First-principles data

a-InGaZnO4 (low density, 4.75 g/cc), Zn atom (bonded to 4 O and 1 H; to 4 O without the defect; 2.05 Å from the defect) at interstitial H (charge -1; as H on metal; nearest metals Ga at 1.6 Å, Zn at 2.1 Å, Ga at 3.2 Å, Zn at 3.4 Å and In at 3.7 Å) by LAK on r²SCAN geometries (remark: such values missed their lab check; a learned potential made the glass; usually not the lowest form at this charge) -> quadrupole coupling C_Q of ⁶⁷Zn 36.2 MHz